First-principles data

Formula	Case	Method	Remark	Initial-state Ga 1s binding-energy shift (relative to its element's mean in the defect-free film) [eV]	Initial-state Ga 1s binding-energy shift (relative to the same atom without the defect) [eV]
low-density non-crystalline InGaZnO4 (mass density 4.75 g/cm³)	Ga atom (bonded to 4 O; 2.89 Å from the defect) at an O vacancy (charge +2; the missing O was bonded to 1 In, 1 Ga and 1 Zn; nearest metals Zn at 2.0 Å, In at 2.3 Å, Ga at 2.9 Å, Zn at 3.2 Å and Ga at 3.3 Å)	r²SCAN	not checked against measurements; a learned potential made the glass; without the cell's charged background, about 0.2 eV higher per unit of positive charge; with the core hole its sign may differ	0.78	0.34